| formula | symmetry | system | method | remark | result |
|---|---|---|---|---|---|
| hexagonal palladium silicide | P-62m | point defect Os_Pd, the lowest of the inequivalent sites, rich limits set by the pure elements or spontaneous vacancies, ignoring other compounds | optB86b-vdW on r2SCAN geometries | not checked against measurements | dissolution energy of Os from bulk Os (Pd-rich) 1.55 eV; dissolution energy of Os from bulk Os (Si-rich) 0.54 eV |
| bond-breaking step SiH3N(CH3)2* → N(CH3)2* + SiH3* on the Mo/Si-terminated (110) slab of tetragonal MoSi2 | - | - | r2SCAN+rVV10//rev-vdW-DF2 | not checked against measurements | reaction energy relative to isolated adsorbed species, without coadsorbate interactions 0.37 eV |
| amorphous In-Ga-Zn-O (In:Ga:Zn = 1:4:1) | - | O atom (bonded to 2 In and 1 Ga at 1.85 to 2.17 Å), defect-free, quenched sample 6 | r2SCAN | such values missed their lab check; a learned potential made the glass | NQCC C_Q for ¹⁷O 5.07 MHz; η (EFG) 0.53 |
| Si(110), with one F on each top Si atom | - | etch step (*Si)SiF3 + Cl(g) → *Si• + SiClF3(g) (Cl• breaking the last Si-Si back bond; once the site has reacted with 2 F2), 1.25 nm² cell | transition-state theory on HSE06-D3(BJ)//r2SCAN+rVV10 | this method missed its lab check on barriers; a barrierless path may exist; semilocal DFT tends to lower or remove radicals' barriers; without the halogen atom's spin-orbit coupling | lg(r/s⁻¹) per free surface site at 25 °C, starting from the gas at a pressure of 1 Torr -2.1; lg(r/s⁻¹) per free surface site at 250 °C, starting from the gas at a pressure of 1 Torr 0.7; lg(r/s⁻¹) per free surface site at 600 °C, starting from the gas at a pressure of 1 Torr 2.3 |
| N diffusion along the Σ7 (321)[-111] symmetric tilt grain boundary in bcc Mo | - | - | PBEsol | the same calculation in r2SCAN missed its lab check | segregation energy relative to the most stable site in bulk Mo (negative = favourable) -1.71 eV |
| silicon dangling bond back-bonded to three silicon atoms near the interface of HfO2 with Si(001) | - | 0.6 Å into the Si from interface 1, the upper (001) face of Si against HfO2, total charge 0, reaction: Si-F + H2O → Si-OH + HF | r2SCAN | one path at one site in one model; the bonds that change differ from those named; an end point may not be fully relaxed; not checked against measurements | forward reaction barrier 0.92 eV |
| amorphous In-Ga-O with In:Ga = 1:5 | - | random atom, defect-free | HSE06 ΔSCF on r2SCAN geometries | not checked against measurements; a learned potential made the glass | O 1s ⟨ΔEb⟩ over 64 sites (zero at the mean O binding energy of the film without defects) -0.02 eV; shift in O 1s core-electron binding energy (ΔCEBE) from the O average of the film without defects, minimum of 64 sites -0.88 eV; O 1s chemical shift with respect to the average O 1s binding energy in the defect-free film, highest of 64 sites 0.98 eV; site-to-site variation (1σ) in the O 1s core-level shift across 64 sites 0.38 eV; average O 1s binding energy shift of the 37 O atoms coordinated by 3 Ga, with respect to the O average in the defect-free film 0.07 eV; site-averaged oxygen 1s core-electron binding energy shift (ΔCEBE) for the 21 sites bonded to 1 indium and 2 gallium atoms, relative to the oxygen mean in the defect-free film -0.13 eV |
| the reaction CH2C(CH)NH2* → CH2C(CH)NH* + H* on Al/Cu-terminated θ-CuAl2(101) | - | - | rev-vdW-DF2 | - | dTS(N-H), breaking bond 1.48 Å; abs(ν_imag) at the TS, rigid slab 1312 cm^-1; net adsorbate charge at the transition state from Bader analysis -1.81 e; ZPVE correction to the forward barrier height -0.21 eV |